Computed values

hybrid DFT (HSE06) gives In8Se3 in #166 a calculated energy band gap of 0.0 eV.

DFT (LDA) gives digallium pentatelluride in #36 (remark: doubtful: it includes the strain energy of another functional's geometry) a formation enthalpy of -0.2 eV/atom.

Experimentally, CO2 (solid, Pa-3) has a density of 1.56 g/cm³ (solid). HSE06+D3 predicts that carbon dioxide in #62 (Pnma starting geometry) has a b lattice parameter of 5.291 Å, a cell parameter along the c axis of 3.783 Å, a ρ of 1.590 g/cc, a mean nearest-neighbour (NN) spacing of 1.162 Å and a minimum pair distance r_min around C sites of 1.162 Å.

DFT-PBEsol predicts that NaCu2AsSe4 in #111 has a V/N of 23 A^3/atom.

hybrid DFT (HSE06) gives SrCu2SnSb2 in P-3m1 a formation enthalpy of -0.4 eV/atom.

r2SCAN+D3(BJ) gives Hf2ZrTaS8 in #156 (at 8 GPa) an a-axis lattice constant of 3.470 Å, a cell parameter along the c axis of 21.66 Å, a ρ of 6.510 g/cc, a mean nearest-neighbour (NN) spacing of 2.486 Å and an average Ta-site bond length (6 nearest neighbors) of 2.469 Å.

DFT-PBEsol predicts that ScPd2 in #227 has a calculated energy band gap of 0.0 eV.

hybrid DFT (HSE06) gives yttrium disilicate in #227 (+1% uniaxial deformation along [110]) a calculated energy band gap of 6.6 eV.

DFT-PBEsol predicts that Hf3NbAl12 in #229 (in the Ti3NbAl12 lattice) has a density of states within about 0.4 eV of the Fermi energy of 0.472 states/eV per atom.

DFT (r2SCAN) gives Ga3AlPSb3 in #160 (biaxially strained by -0.5% in the (0001) plane) a density of states within about 0.2 eV of the Fermi energy of 0.031 states/eV per atom, a ΔE vs. the undeformed cell of 0.565 meV atom⁻¹ and an average in-plane normal stress (+ tensile, − compressive) of -0.656 GPa.

DFT-PBEsol predicts that HfSi3C4 in #38 (ordered, space group Imm2, 42% unlike pairs) has a V/N of 12 A^3/atom.

MACE-MPA-0 (machine-learned potential) gives PtAl5 in P-3m1 (on the lattice of NiAl5) an elastic constant C44 of 39.89 GPa, an isotropic Poisson ratio (VRH) of 0.366, a polycrystalline longitudinal sound velocity of 5.648 km s⁻¹, an aggregate shear-wave velocity V_S of 2.596 km s⁻¹ and a θ_D from elastic constants of 351.8 K.

HISS gives Ag7Au in #12 (in the Ag7Cu lattice) a density of states within about 0.2 eV of the Fermi energy of 0.197 states/eV per atom.

rVV10 predicts that C6H16O14 in #2 (biaxially strained by -0.5% in the (001) plane) has a m_e* of 0.67 m₀.

DSH predicts that CdNb2O6 in C2/m (-2.4% biaxial strain in the (001) plane) has a calculated energy band gap of 6.0 eV.

DFT-PBEsol gives HgZn4SSe4 in R3m a V/N of 23 A^3/atom.

DFT (r2SCAN) gives Al5Ga2P6As in #160 (at 3 GPa) a m_e* of 0.33 m₀.

DFT-PBEsol predicts that Cs3ReO4 in Imm2 (remark: without LO-TO splitting) has a top zone-centre optical mode of 848 1/cm.

DFT-PBEsol gives Ga4SiC4 in P63mc (on the lattice of Al4SiC4) an elastic constant C33 of 419.6 GPa, an elastic constant C44 of 110.0 GPa, an isotropic Poisson ratio (VRH) of 0.241, a polycrystalline longitudinal sound velocity of 8.001 km s⁻¹, an aggregate shear-wave velocity V_S of 4.676 km s⁻¹ and a θ_D from elastic constants of 689.5 K.

DFT-PBEsol predicts that Ta3WFe2 in P4/mmm has an a-axis lattice constant of 3.118 Å, a cell parameter along the c axis of 9.192 Å, a ρ of 15.57 g/cc and a mean nearest-neighbour (NN) spacing of 2.671 Å.

MS1 gives Fe5Ga in P4/mmm a magnetic moment of 2.0 Bohr magnetons per atom.

GW (G0W0@r2SCAN) predicts that carbonyl sulfide in #160 has a calculated minimum direct energy gap of 9.090 eV.

rev-vdW-DF2 predicts that Sn2SSe in Pmc21 has a m_e* of 0.19 m₀.

SevenNet-l3i5 (machine-learned potential) gives Ni5Ag4 in #87 (remark: without LO-TO splitting) a top zone-centre optical mode of 282 1/cm.

PET-OMAD-S (machine-learned potential) predicts that Sr2In in P-62m (remark: without LO-TO splitting) has a top zone-centre optical mode of 119 1/cm.

vdW-DF2 gives KAg2PCl6 in R3 (+2% biaxial strain in the (0001) plane) a calculated minimum direct energy gap of 2.318 eV.

DFT (r2SCAN) gives beta-Ge3N4 in P63/m (+3% biaxial strain in the (11-20) plane) a m_e* of 0.23 m₀.

MS0 predicts that Ca2Nb2O7 in C2/m (remark: doubtful) has a m_h* (harmonic average over directions) of 1.972 m₀.

hybrid DFT (HSE06) gives Ca3CoO in Pm-3m (spins up-up-down) (remark: doubtful) an energy relative to the state initialized with parallel spins of 32.22 meV per Co atom.

DFT-PBEsol predicts that Sc2AgZn in #63 has a formation enthalpy of -0.3 eV/atom.

mBEEF gives Ge2S2SeTe in #8 (at 1 GPa) a density of states within about 0.2 eV of the Fermi energy of 0.312 states/eV per atom.

DFT (r2SCAN) predicts that La2Nb2SiO9 in #12 (remark: doubtful: two programs disagree under PBEsol) has a m_e* of 2.37 m₀.